Calculated properties

crystal; space group; method; result
Sr3InN; Pm-3m; r2SCAN+rVV10; "In 5s orbital occupancy per atom 1.7; occupied In 5s band centre relative to EF -5.05 eV; In 5p orbital occupancy per atom 3.1; occupied In 5p band centre relative to EF -0.83 eV; N 2p orbital occupancy per atom 4.8; occupied N 2p band centre relative to EF -1.18 eV"
PuPt5; F-43m; r²SCAN; "Pu 6d orbital occupancy per atom 2.8; occupied Pu 6d band centre relative to EF -3.28 eV; Pu 5f orbital occupancy per atom 5.1; occupied Pu 5f band centre relative to EF -1.38 eV; Pt 5d orbital occupancy per atom 8.9; occupied Pt 5d band centre relative to EF -3.01 eV"
LaYAu2Ga2; P-3m1; r²SCAN; "La 5d orbital occupancy per atom 2.0; occupied La 5d band centre relative to EF -2.32 eV; La 4f orbital occupancy per atom 0.2; occupied La 4f band centre relative to EF -1.61 eV; Y 4d orbital occupancy per atom 2.1; occupied Y 4d band centre relative to EF -2.80 eV"
Rb5Br2Cl3; C2/m; r2SCAN+rVV10; "Rb 4p orbital occupancy per atom 6.0; mean energy of the filled rubidium 4p states measured from the valence band edge -8.64 eV; Br 4p orbital occupancy per atom 5.8; mean energy of the filled bromine 4p states measured from the valence band edge -0.42 eV; Cl 3p orbital occupancy per atom 5.8; mean energy of the filled chlorine 3p states measured from the valence band edge -0.51 eV"
TlIn2PuCl6; P2_1/c; r2SCAN+U; "Tl 6s orbital occupancy per atom 1.9; mean energy of the filled thallium 6s states measured from the valence band edge -4.09 eV; Tl 6p orbital occupancy per atom 0.7; In 5s orbital occupancy per atom 1.9; mean energy of the filled indium 5s states measured from the valence band edge -2.20 eV; In 5p orbital occupancy per atom 0.7"
BaCaRh2Si2; P4mm; r2SCAN+rVV10; "Ba 5p orbital occupancy per atom 6.0; occupied Ba 5p band centre relative to EF -13.95 eV; Rh 4d orbital occupancy per atom 8.5; occupied Rh 4d band centre relative to EF -3.40 eV; Si 3p orbital occupancy per atom 3.1; occupied Si 3p band centre relative to EF -3.23 eV"
C13H16Cl3NO7; P-1; r2SCAN+rVV10; "C 2p orbital occupancy per atom 2.5; mean energy of the filled carbon 2p states measured from the valence band edge -4.72 eV; H 1s orbital occupancy per atom 0.6; mean energy of the filled hydrogen 1s states measured from the valence band edge -4.53 eV; O 2p orbital occupancy per atom 4.5; mean energy of the filled oxygen 2p states measured from the valence band edge -3.18 eV"
Nb2Ru3Ir3; Pmmm; r²SCAN; "Nb 4d orbital occupancy per atom 4.1; occupied Nb 4d band centre relative to EF -3.14 eV; Ru 4d orbital occupancy per atom 7.2; occupied Ru 4d band centre relative to EF -2.65 eV; Ir 5d orbital occupancy per atom 7.8; occupied Ir 5d band centre relative to EF -3.35 eV"
C9H6FNO2; P21/c; r2SCAN+rVV10; "N 2p orbital occupancy per atom 3.5; mean energy of the filled nitrogen 2p states measured from the valence band edge -6.34 eV; F 2p orbital occupancy per atom 5.3; mean energy of the filled fluorine 2p states measured from the valence band edge -5.94 eV"
Tl2BrF3; C2/m; r2SCAN+rVV10; "Tl 6s orbital occupancy per atom 1.3; mean energy of the filled thallium 6s states measured from the valence band edge -3.07 eV; Tl 6p orbital occupancy per atom 0.6; mean energy of the filled thallium 6p states measured from the valence band edge -3.04 eV; Br 4p orbital occupancy per atom 5.2; mean energy of the filled bromine 4p states measured from the valence band edge -1.26 eV"
Y5BiP6; C2/m; r²SCAN; "Y 4d orbital occupancy per atom 1.9; Bi 6s orbital occupancy per atom 1.9; mean energy of the filled bismuth 6s states measured from the valence band edge -10.30 eV; Bi 6p orbital occupancy per atom 2.3; P 3p orbital occupancy per atom 4.0; mean energy of the filled phosphorus 3p states measured from the valence band edge -2.18 eV"
Ca2Mo3O8; P6_3mc; r2SCAN+U; "Mo 4d orbital occupancy per atom 3.7; mean energy of the filled molybdenum 4d states measured from the valence band edge -3.77 eV; O 2p orbital occupancy per atom 5.0; mean energy of the filled oxygen 2p states measured from the valence band edge -3.76 eV"